First-principles data

a free-standing (001) film of 6 cation layers cut from polar orthorhombic (Pca21) HfO2, polar axis c, 1×2 cell, with 2 × (OH⁻ added on the positive face and H⁺ added on the negative face), doped with 1 Ba for Hf and 1 O vacancy per 52 Å² cell, dopants in the middle layers | r²SCAN+rVV10 (remark: not checked against measurements; the doped film is only metastable; includes a lasting rearrangement of the host) | effective coordination number averaged over Ba sites 8.7 | avg. bond length (Ba) 2.689 Å | average q_Bader(Ba) 1.54 e | d_min(Ba–V_O) 1.63 Å | change in bond vectors far from the dopant atoms (mean) 0.16 Å